Relaxed structures from a DFT study of Al(N(CH3)2)(iPr-amd) adsorbed on Al-terminated Ni2Al3(10-11)

They can include metastable forms and reference structures, such as a clean host or a free molecule. Learned potentials proposed many of the starting structures, and made any amorphous part.

A slab (Al97C10H23N3Ni48), relaxed in rev-vdW-DF2 with the first 80 atoms held:
181
Lattice="14.4624 0 0 -5.5086 13.3723 0 0 0 27.5" pbc="T T F"
Al 3.022 0.398 6
Al 11.372 2.069 6
Al 5.26 3.741 6
Al -0.852 5.412 6
Al 7.498 7.084 6
Al 1.386 8.755 6
Al 9.737 10.427 6
Al 3.625 12.099 6
Al 5.679 1.039 6.107
Al 8.526 1.554 6.054
Al -0.432 2.711 6.107
Al 2.414 3.226 6.054
Al 7.918 4.382 6.107
Al 10.764 4.897 6.054
Al 1.806 6.054 6.107
Al 4.652 6.569 6.054
Al 10.156 7.725 6.107
Al -1.46 8.24 6.054
Al 4.044 9.397 6.107
Al 6.891 9.912 6.054
Al -2.068 11.068 6.107
Al 0.779 11.583 6.054
Al 6.283 12.74 6.107
Al -5.333 13.255 6.054
Ni 1.365 1.507 7.418
Ni 9.716 3.178 7.418
Ni 3.604 4.85 7.418
Ni -2.508 6.521 7.418
Ni 5.842 8.193 7.418
Ni -0.27 9.864 7.418
Ni 8.081 11.536 7.418
Ni 1.969 13.207 7.418
Ni 10.133 0.478 7.528
Ni 4.022 2.149 7.528
Ni 12.372 3.821 7.528
Ni 6.26 5.492 7.528
Ni 0.148 7.164 7.528
Ni 8.498 8.835 7.528
Ni 2.386 10.507 7.528
Ni -3.725 12.178 7.528
Al 5.819 0.945 8.839
Al -0.292 2.617 8.839
Al 8.058 4.288 8.839
Al 1.946 5.96 8.839
Al 10.296 7.631 8.839
Al 4.184 9.303 8.839
Al -1.928 10.974 8.839
Al 6.423 12.646 8.839
Al 2.973 0.43 8.892
Al 8.477 1.587 8.946
Al 11.324 2.102 8.892
Al 2.365 3.258 8.946
Al 5.212 3.773 8.892
Al 10.716 4.929 8.946
Al -0.9 5.445 8.892
Al 4.604 6.601 8.946
Al 7.45 7.116 8.892
Al -1.508 8.273 8.946
Al 1.338 8.788 8.892
Al 6.843 9.944 8.946
Al 9.689 10.459 8.892
Al 0.73 11.616 8.946
Al 3.577 12.131 8.892
Al -5.381 13.287 8.946
Ni 10.275 0.383 10.257
Ni 4.163 2.054 10.257
Ni 12.514 3.726 10.257
Ni 6.402 5.397 10.257
Ni 0.29 7.069 10.257
Ni 8.64 8.74 10.257
Ni 2.529 10.412 10.257
Ni -3.583 12.083 10.257
Ni 12.932 1.025 10.366
Ni 6.82 2.696 10.366
Ni 0.708 4.368 10.366
Ni 9.058 6.04 10.366
Ni 2.946 7.711 10.366
Ni -3.166 9.383 10.366
Ni 5.185 11.054 10.366
Ni -0.927 12.726 10.366
Al 8.613 1.502 11.649
Al 2.487 3.172 11.641
Al 10.845 4.837 11.649
Al 4.736 6.512 11.646
Al -1.373 8.19 11.643
Al 6.968 9.864 11.641
Al 0.858 11.522 11.642
Al 5.806 0.954 11.698
Al -0.312 2.627 11.712
Al 8.025 4.31 11.726
Al 1.913 5.984 11.725
Al 10.281 7.642 11.701
Al 4.15 9.324 11.723
Al 6.406 12.661 11.712
Al -5.236 13.19 11.699
Al 2.939 0.475 11.768
Al 11.293 2.122 11.784
Al 5.175 3.792 11.783
Al -0.939 5.469 11.779
Al 7.418 7.143 11.782
Al 1.308 8.808 11.776
Al 9.635 10.475 11.769
Al -2.001 11.024 11.775
Al 3.539 12.158 11.78
Ni 13.104 0.91 13.225
Ni 6.997 2.578 13.202
Ni 0.887 4.263 13.196
Ni 9.236 5.921 13.203
Ni 3.123 7.593 13.194
Ni -2.982 9.274 13.168
Ni 5.349 10.929 13.195
Ni -0.755 12.596 13.169
Ni 1.249 1.541 13.289
Ni 9.633 3.234 13.277
Ni 3.519 4.901 13.277
Ni -2.595 6.582 13.277
Ni 5.761 8.253 13.277
Ni -0.34 9.911 13.262
Ni 8.006 11.63 13.289
Ni 1.878 13.265 13.277
Al 2.989 0.295 14.448
Al 5.545 1.1 14.418
Al 8.786 1.371 14.437
Al 2.709 2.993 14.389
Al 11.036 4.724 14.436
Al 4.902 6.402 14.437
Al 10.056 7.823 14.425
Al -1.221 8.085 14.441
Al 7.214 9.73 14.39
Al 1.019 11.416 14.436
Al 11.381 2.062 14.498
Al -0.507 2.786 14.456
Al 5.288 3.745 14.497
Al 7.869 4.416 14.498
Al -0.824 5.43 14.493
Al 1.759 6.091 14.497
Al 7.508 7.061 14.495
Al 1.406 8.738 14.493
Al 3.987 9.43 14.494
Al 9.818 10.492 14.451
Al 3.621 12.071 14.494
Al 6.187 12.778 14.456
Al -2.005 11.025 14.655
Al -5.218 13.178 14.704
Al -3.413 11.961 16.721
N -5.082 13.084 16.708
H 1.445 1.568 16.908
H 8.046 11.439 16.903
H -0.032 13.058 16.857
H -3.043 8.414 16.954
H 8.92 9.184 17.209
H -0.306 1.633 17.278
H 3.832 1.668 17.258
H 7.324 13.034 17.275
C 0.612 1.021 17.371
C 8.237 12.416 17.368
C 0.083 12.97 17.952
C -2.99 8.356 18.055
H 0.314 11.918 18.179
H 6.45 0.217 18.256
C 4.006 1.525 18.337
H -1.946 8.551 18.349
C 9.067 9.09 18.296
N -3.567 10.741 18.283
N -2.333 12.579 18.262
H 0.834 0.885 18.444
H 11.209 7.331 18.357
H 8.445 12.259 18.441
C 4.301 0.058 18.643
H 4.863 2.154 18.619
H 8.803 8.06 18.578
C 10.517 9.384 18.673
H 8.376 9.777 18.806
H 3.121 1.875 18.886
C -2.624 11.448 18.921
H -1.055 13.346 19.734
H 10.586 9.298 19.773
H -0.89 10.746 19.97
C -1.933 11.026 20.185
H -2.424 10.17 20.657
H -1.906 11.855 20.905

A slab (Al97C10H23N3Ni48), relaxed in rev-vdW-DF2 with the first 80 atoms held:
181
Lattice="14.4624 0 0 -5.5086 13.3723 0 0 0 27.5" pbc="T T F"
Al 3.022 0.398 6
Al 11.372 2.069 6
Al 5.26 3.741 6
Al -0.852 5.412 6
Al 7.498 7.084 6
Al 1.386 8.755 6
Al 9.737 10.427 6
Al 3.625 12.099 6
Al 5.679 1.039 6.107
Al 8.526 1.554 6.054
Al -0.432 2.711 6.107
Al 2.414 3.226 6.054
Al 7.918 4.382 6.107
Al 10.764 4.897 6.054
Al 1.806 6.054 6.107
Al 4.652 6.569 6.054
Al 10.156 7.725 6.107
Al -1.46 8.24 6.054
Al 4.044 9.397 6.107
Al 6.891 9.912 6.054
Al -2.068 11.068 6.107
Al 0.779 11.583 6.054
Al 6.283 12.74 6.107
Al -5.333 13.255 6.054
Ni 1.365 1.507 7.418
Ni 9.716 3.178 7.418
Ni 3.604 4.85 7.418
Ni -2.508 6.521 7.418
Ni 5.842 8.193 7.418
Ni -0.27 9.864 7.418
Ni 8.081 11.536 7.418
Ni 1.969 13.207 7.418
Ni 10.133 0.478 7.528
Ni 4.022 2.149 7.528
Ni 12.372 3.821 7.528
Ni 6.26 5.492 7.528
Ni 0.148 7.164 7.528
Ni 8.498 8.835 7.528
Ni 2.386 10.507 7.528
Ni -3.725 12.178 7.528
Al 5.819 0.945 8.839
Al -0.292 2.617 8.839
Al 8.058 4.288 8.839
Al 1.946 5.96 8.839
Al 10.296 7.631 8.839
Al 4.184 9.303 8.839
Al -1.928 10.974 8.839
Al 6.423 12.646 8.839
Al 2.973 0.43 8.892
Al 8.477 1.587 8.946
Al 11.324 2.102 8.892
Al 2.365 3.258 8.946
Al 5.212 3.773 8.892
Al 10.716 4.929 8.946
Al -0.9 5.445 8.892
Al 4.604 6.601 8.946
Al 7.45 7.116 8.892
Al -1.508 8.273 8.946
Al 1.338 8.788 8.892
Al 6.843 9.944 8.946
Al 9.689 10.459 8.892
Al 0.73 11.616 8.946
Al 3.577 12.131 8.892
Al -5.381 13.287 8.946
Ni 10.275 0.383 10.257
Ni 4.163 2.054 10.257
Ni 12.514 3.726 10.257
Ni 6.402 5.397 10.257
Ni 0.29 7.069 10.257
Ni 8.64 8.74 10.257
Ni 2.529 10.412 10.257
Ni -3.583 12.083 10.257
Ni 12.932 1.025 10.366
Ni 6.82 2.696 10.366
Ni 0.708 4.368 10.366
Ni 9.058 6.04 10.366
Ni 2.946 7.711 10.366
Ni -3.166 9.383 10.366
Ni 5.185 11.054 10.366
Ni -0.927 12.726 10.366
Al 8.601 1.489 11.634
Al 10.842 4.849 11.647
Al 4.705 6.502 11.642
Al -1.386 8.186 11.647
Al 0.867 11.539 11.634
Al -5.252 13.231 11.642
Al 5.779 0.972 11.745
Al 2.513 3.159 11.692
Al 8.039 4.296 11.7
Al 10.249 7.663 11.718
Al 4.154 9.302 11.725
Al 6.973 9.857 11.662
Al -1.942 10.989 11.7
Al 6.413 12.674 11.725
Al 2.933 0.447 11.752
Al 11.27 2.12 11.763
Al -0.347 2.656 11.78
Al 5.181 3.804 11.752
Al -0.949 5.478 11.752
Al 1.889 5.996 11.78
Al 7.394 7.136 11.776
Al 1.3 8.831 11.763
Al 9.649 10.503 11.776
Al 3.553 12.146 11.79
Ni 7.024 2.556 13.196
Ni 0.881 4.252 13.162
Ni 9.203 5.935 13.181
Ni -2.62 6.596 13.2
Ni -3.014 9.288 13.181
Ni 5.348 10.945 13.194
Ni -0.719 12.59 13.196
Ni 13.168 0.933 13.298
Ni 1.324 1.575 13.261
Ni 9.63 3.257 13.269
Ni 3.525 4.861 13.261
Ni 3.121 7.527 13.299
Ni 5.745 8.248 13.296
Ni -0.375 9.914 13.269
Ni 7.992 11.605 13.296
Ni 1.917 13.242 13.282
Al 3.137 0.492 14.422
Al 8.889 1.356 14.396
Al 11.501 2.215 14.435
Al 5.216 3.597 14.422
Al 7.775 4.461 14.438
Al -0.886 5.435 14.402
Al 5.01 6.284 14.365
Al 1.301 8.581 14.435
Al -2.195 11.169 14.438
Al 1.1 11.322 14.396
Al -4.934 13.033 14.365
Al 5.722 1.01 14.535
Al 10.966 4.807 14.466
Al 7.55 7.136 14.49
Al 10.153 7.727 14.514
Al -1.3 8.088 14.466
Al 3.905 9.447 14.459
Al 7.088 9.78 14.464
Al 9.709 10.36 14.49
Al 3.655 12.078 14.522
Al 6.184 12.849 14.459
Al -0.252 2.73 14.743
Al 2.559 3.128 14.654
Al 1.857 5.878 14.742
N 0.385 3.104 16.63
C 1.873 3.586 16.551
N 1.754 5.146 16.629
H 14.173 0.263 16.708
H 4.127 6.846 16.71
Al -0.209 4.981 16.785
H 12.384 1.846 17.113
H 1.987 7.902 17.108
H 1.413 0.558 17.168
H 4.498 5.159 17.172
H -2.551 6.535 17.294
C 0.372 0.696 17.484
H 2.799 1.91 17.549
H 3.776 3.362 17.547
C 3.975 6.07 17.486
C -0.01 2.159 17.732
C 2.744 3.001 17.651
C 2.476 5.871 17.731
C 12.943 2.221 17.987
C 1.847 7.245 17.983
H 12.601 3.243 18.203
H 0.771 7.173 18.194
N -1.014 5.519 18.318
C -2.224 6.316 18.325
H 0.21 0.102 18.397
H 4.463 6.445 18.4
H 0.494 2.491 18.655
H 2.414 3.226 18.682
H 2.358 5.28 18.655
H 12.688 1.573 18.839
H 11.4 5.797 18.838
H -2.081 7.288 18.845
H 2.347 7.727 18.836
H 0.363 4.61 19.636
C -0.556 5.216 19.656
H -1.313 4.647 20.238
H -0.332 6.136 20.239

A slab (Al97C10H23N3Ni48), relaxed in rev-vdW-DF2 with the first 80 atoms held:
181
Lattice="14.4624 0 0 -5.5086 13.3723 0 0 0 27.5" pbc="T T F"
Al 3.022 0.398 6
Al 11.372 2.069 6
Al 5.26 3.741 6
Al -0.852 5.412 6
Al 7.498 7.084 6
Al 1.386 8.755 6
Al 9.737 10.427 6
Al 3.625 12.099 6
Al 5.679 1.039 6.107
Al 8.526 1.554 6.054
Al -0.432 2.711 6.107
Al 2.414 3.226 6.054
Al 7.918 4.382 6.107
Al 10.764 4.897 6.054
Al 1.806 6.054 6.107
Al 4.652 6.569 6.054
Al 10.156 7.725 6.107
Al -1.46 8.24 6.054
Al 4.044 9.397 6.107
Al 6.891 9.912 6.054
Al -2.068 11.068 6.107
Al 0.779 11.583 6.054
Al 6.283 12.74 6.107
Al -5.333 13.255 6.054
Ni 1.365 1.507 7.418
Ni 9.716 3.178 7.418
Ni 3.604 4.85 7.418
Ni -2.508 6.521 7.418
Ni 5.842 8.193 7.418
Ni -0.27 9.864 7.418
Ni 8.081 11.536 7.418
Ni 1.969 13.207 7.418
Ni 10.133 0.478 7.528
Ni 4.022 2.149 7.528
Ni 12.372 3.821 7.528
Ni 6.26 5.492 7.528
Ni 0.148 7.164 7.528
Ni 8.498 8.835 7.528
Ni 2.386 10.507 7.528
Ni -3.725 12.178 7.528
Al 5.819 0.945 8.839
Al -0.292 2.617 8.839
Al 8.058 4.288 8.839
Al 1.946 5.96 8.839
Al 10.296 7.631 8.839
Al 4.184 9.303 8.839
Al -1.928 10.974 8.839
Al 6.423 12.646 8.839
Al 2.973 0.43 8.892
Al 8.477 1.587 8.946
Al 11.324 2.102 8.892
Al 2.365 3.258 8.946
Al 5.212 3.773 8.892
Al 10.716 4.929 8.946
Al -0.9 5.445 8.892
Al 4.604 6.601 8.946
Al 7.45 7.116 8.892
Al -1.508 8.273 8.946
Al 1.338 8.788 8.892
Al 6.843 9.944 8.946
Al 9.689 10.459 8.892
Al 0.73 11.616 8.946
Al 3.577 12.131 8.892
Al -5.381 13.287 8.946
Ni 10.275 0.383 10.257
Ni 4.163 2.054 10.257
Ni 12.514 3.726 10.257
Ni 6.402 5.397 10.257
Ni 0.29 7.069 10.257
Ni 8.64 8.74 10.257
Ni 2.529 10.412 10.257
Ni -3.583 12.083 10.257
Ni 12.932 1.025 10.366
Ni 6.82 2.696 10.366
Ni 0.708 4.368 10.366
Ni 9.058 6.04 10.366
Ni 2.946 7.711 10.366
Ni -3.166 9.383 10.366
Ni 5.185 11.054 10.366
Ni -0.927 12.726 10.366
Al 8.611 1.495 11.643
Al 2.502 3.173 11.636
Al 10.851 4.856 11.642
Al 4.72 6.508 11.623
Al 0.851 11.525 11.632
Al -5.253 13.198 11.643
Al 5.794 0.965 11.722
Al -0.315 2.638 11.72
Al 8.034 4.302 11.714
Al 10.282 7.643 11.703
Al -1.357 8.182 11.696
Al 4.164 9.305 11.706
Al 6.971 9.857 11.651
Al -1.949 10.99 11.707
Al 6.392 12.664 11.719
Al 2.939 0.453 11.772
Al 11.29 2.129 11.783
Al 5.19 3.788 11.772
Al -0.939 5.471 11.792
Al 1.889 5.994 11.765
Al 7.408 7.143 11.776
Al 1.313 8.822 11.8
Al 9.646 10.488 11.776
Al 3.539 12.147 11.786
Ni 13.111 0.913 13.197
Ni 7.014 2.566 13.198
Ni 0.917 4.254 13.214
Ni 3.558 4.867 13.241
Ni 9.219 5.926 13.173
Ni 3.114 7.542 13.235
Ni -3.022 9.29 13.185
Ni 5.342 10.934 13.204
Ni -0.743 12.613 13.181
Ni 1.285 1.547 13.254
Ni 9.641 3.251 13.284
Ni -2.569 6.631 13.294
Ni 5.749 8.261 13.27
Ni -0.385 9.907 13.271
Ni 7.983 11.598 13.279
Ni 1.891 13.251 13.279
Al 4.991 6.341 14.348
Al 8.818 1.373 14.421
Al 2.68 3.024 14.415
Al 11.037 4.769 14.414
Al 10.075 7.764 14.447
Al 3.883 9.45 14.434
Al 7.127 9.749 14.444
Al 1.075 11.334 14.385
Al -5.067 13.082 14.431
Al 3.05 0.386 14.483
Al 5.638 1.052 14.489
Al 11.42 2.101 14.498
Al -0.464 2.762 14.487
Al 5.284 3.677 14.489
Al 7.836 4.444 14.472
Al -0.791 5.452 14.481
Al 7.526 7.1 14.494
Al 1.292 8.603 14.501
Al 9.735 10.421 14.493
Al -2.137 11.137 14.456
Al 3.643 12.092 14.511
Al 6.202 12.805 14.475
Al 1.973 5.919 14.687
Al -1.422 8.259 14.702
Al 0.113 6.854 16.454
H 3.372 7.661 16.51
N 2.005 6.129 16.765
N -1.303 8.177 16.771
H 11.567 6.784 16.922
H 4.701 5.524 17.018
H 0.012 9.835 16.959
H 12.611 3.786 17.282
C 3.096 6.988 17.344
H -3.336 8.466 17.335
H -1.702 10.197 17.335
C -2.543 7.702 17.416
C -0.902 9.44 17.427
H 3.178 3.868 17.554
C 1.471 5.168 17.645
H 1.625 3.036 17.779
C 4.352 6.236 17.783
N 0.223 5.447 17.931
H 5.163 6.962 17.95
C 2.209 3.93 18.058
H 1.723 8.486 18.138
H 11.88 5.12 18.211
C 12.529 4.238 18.281
H -2.378 7.494 18.489
C 2.562 7.858 18.481
H -0.71 9.275 18.504
H 4.197 5.687 18.725
C -0.561 4.595 18.841
H 3.353 8.535 18.838
H 12.042 3.513 18.95
H -0.01 3.652 18.994
H 2.37 3.888 19.149
H 2.222 7.25 19.334
H -1.179 6.275 20.08
C -0.66 5.311 20.192
H 0.336 5.506 20.615
H -1.227 4.696 20.906

A slab (Al97C10H23N3Ni48), relaxed in rev-vdW-DF2 with the first 80 atoms held:
181
Lattice="14.4624 0 0 -5.5086 13.3723 0 0 0 27.5" pbc="T T F"
Al 3.022 0.398 6
Al 11.372 2.069 6
Al 5.26 3.741 6
Al -0.852 5.412 6
Al 7.498 7.084 6
Al 1.386 8.755 6
Al 9.737 10.427 6
Al 3.625 12.099 6
Al 5.679 1.039 6.107
Al 8.526 1.554 6.054
Al -0.432 2.711 6.107
Al 2.414 3.226 6.054
Al 7.918 4.382 6.107
Al 10.764 4.897 6.054
Al 1.806 6.054 6.107
Al 4.652 6.569 6.054
Al 10.156 7.725 6.107
Al -1.46 8.24 6.054
Al 4.044 9.397 6.107
Al 6.891 9.912 6.054
Al -2.068 11.068 6.107
Al 0.779 11.583 6.054
Al 6.283 12.74 6.107
Al -5.333 13.255 6.054
Ni 1.365 1.507 7.418
Ni 9.716 3.178 7.418
Ni 3.604 4.85 7.418
Ni -2.508 6.521 7.418
Ni 5.842 8.193 7.418
Ni -0.27 9.864 7.418
Ni 8.081 11.536 7.418
Ni 1.969 13.207 7.418
Ni 10.133 0.478 7.528
Ni 4.022 2.149 7.528
Ni 12.372 3.821 7.528
Ni 6.26 5.492 7.528
Ni 0.148 7.164 7.528
Ni 8.498 8.835 7.528
Ni 2.386 10.507 7.528
Ni -3.725 12.178 7.528
Al 5.819 0.945 8.839
Al -0.292 2.617 8.839
Al 8.058 4.288 8.839
Al 1.946 5.96 8.839
Al 10.296 7.631 8.839
Al 4.184 9.303 8.839
Al -1.928 10.974 8.839
Al 6.423 12.646 8.839
Al 2.973 0.43 8.892
Al 8.477 1.587 8.946
Al 11.324 2.102 8.892
Al 2.365 3.258 8.946
Al 5.212 3.773 8.892
Al 10.716 4.929 8.946
Al -0.9 5.445 8.892
Al 4.604 6.601 8.946
Al 7.45 7.116 8.892
Al -1.508 8.273 8.946
Al 1.338 8.788 8.892
Al 6.843 9.944 8.946
Al 9.689 10.459 8.892
Al 0.73 11.616 8.946
Al 3.577 12.131 8.892
Al -5.381 13.287 8.946
Ni 10.275 0.383 10.257
Ni 4.163 2.054 10.257
Ni 12.514 3.726 10.257
Ni 6.402 5.397 10.257
Ni 0.29 7.069 10.257
Ni 8.64 8.74 10.257
Ni 2.529 10.412 10.257
Ni -3.583 12.083 10.257
Ni 12.932 1.025 10.366
Ni 6.82 2.696 10.366
Ni 0.708 4.368 10.366
Ni 9.058 6.04 10.366
Ni 2.946 7.711 10.366
Ni -3.166 9.383 10.366
Ni 5.185 11.054 10.366
Ni -0.927 12.726 10.366
Al 8.601 1.498 11.648
Al 2.49 3.181 11.639
Al 4.738 6.508 11.647
Al -1.377 8.201 11.643
Al 6.962 9.852 11.635
Al 5.81 0.942 11.702
Al -0.326 2.643 11.724
Al 8.024 4.309 11.731
Al 10.851 4.844 11.65
Al 1.92 5.976 11.716
Al 10.272 7.652 11.72
Al 1.289 8.809 11.746
Al 4.14 9.333 11.736
Al 0.878 11.518 11.702
Al 6.398 12.662 11.704
Al -5.248 13.202 11.656
Al 2.942 0.476 11.758
Al 11.286 2.123 11.779
Al 5.174 3.789 11.786
Al -0.932 5.474 11.785
Al 7.42 7.138 11.776
Al 9.63 10.479 11.757
Al -1.983 11.015 11.776
Al 3.536 12.169 11.764
Ni 13.096 0.909 13.203
Ni 7 2.579 13.208
Ni 0.894 4.252 13.219
Ni 9.238 5.92 13.2
Ni 3.128 7.597 13.173
Ni -2.992 9.268 13.201
Ni 5.361 10.929 13.185
Ni -0.765 12.589 13.217
Ni 1.27 1.566 13.256
Ni 9.636 3.224 13.282
Ni 3.515 4.91 13.286
Ni -2.582 6.588 13.287
Ni 5.775 8.236 13.268
Ni -0.313 9.963 13.273
Ni 7.97 11.598 13.254
Ni 1.849 13.235 13.32
Al 2.972 0.299 14.439
Al 5.516 1.136 14.395
Al 8.821 1.319 14.405
Al 2.736 2.993 14.4
Al 11.024 4.732 14.438
Al -1.137 8.083 14.399
Al 1.474 8.859 14.409
Al 7.178 9.725 14.416
Al 9.757 10.46 14.449
Al 3.56 11.977 14.441
Al 11.401 2.074 14.497
Al -0.48 2.747 14.493
Al 5.306 3.781 14.502
Al 7.89 4.404 14.509
Al -0.833 5.403 14.502
Al 1.718 6.153 14.467
Al 4.877 6.423 14.453
Al 7.508 7.043 14.49
Al 10.073 7.792 14.469
Al 4.064 9.386 14.532
Al 6.149 12.795 14.452
Al -5.121 13.093 14.452
Al -2.079 10.996 14.661
Al 0.861 11.539 14.77
N 0.649 11.648 16.815
H 5.746 0.371 16.891
H -2.641 7.93 17.017
Al -1.25 11.135 17.047
H 1.957 13.31 17.129
H 1.409 9.687 17.182
C 0.918 13.005 17.346
H 3.45 1.084 17.384
H -0.077 7.823 17.397
H 2.603 10.989 17.381
H -4.239 13.024 17.355
C 1.546 10.715 17.544
C -2.78 7.844 18.108
H 11.575 6.776 18.352
H 10.743 8.357 18.361
H 0.761 13.03 18.439
C 3.361 1.098 18.484
C -0.287 7.734 18.476
N -1.466 9.886 18.537
C -4.254 13.088 18.456
H 1.327 10.742 18.626
N -2.03 12.025 18.607
H 0.66 0.596 18.744
H -0.373 6.661 18.703
H 2.761 1.979 18.755
C -1.58 8.46 18.838
H -4.76 12.187 18.836
H 4.366 1.219 18.911
H 0.569 8.142 19.032
C -2.82 13.197 18.988
C -2.14 10.831 19.211
H -1.739 8.341 19.926
H -2.856 13.256 20.092
H -3.845 9.985 20.2
C -2.94 10.559 20.45
H -3.248 11.486 20.945
H -2.356 9.957 21.159
